GGA-PBEsol gives MgY4Te5 (I4/m) a calculated electronic band gap of 0.00 eV. r²SCAN predicts that Ca6VO8 (Fm-3m) has a calculated electronic band gap of 0.00 eV.